## H at the Σ11 (113)[1-10] symmetric tilt grain boundary in fcc Rh, one solute atom per 0.84 nm²
DFT (PBEsol) results
remark: the same calculation in r2SCAN missed its lab check
E_seg at the most stable segregation site, relative to an interstitial site in bulk Rh (negative if bound): -0.18 eV